First-principles data

Compound & Symmetry & Method & Result \\
\hline
CsLiPaCl6 & P-31c & r2SCAN+rVV10 shifted to the HSE06 gap & photon energy at which the direct absorption coefficient reaches 1 μm⁻¹ 4.87 eV; calculated absorption onset energy minus bandgap 1.40 eV; photon energy at which the direct absorption coefficient reaches 10 μm⁻¹ 6.71 eV; optical absorption coefficient for vertical transitions at a wavelength of 589 nm 0.00 per μm; ideal PCE at 0.5 μm absorber thickness (direct transitions only) 0.2 % \\
Nb$_{8}$Co$_{2}$PdSb$_{4}$ & I$\bar{4}$2m & r²SCAN & total magnetic moment per atom 0.00 Bohr magnetons per atom \\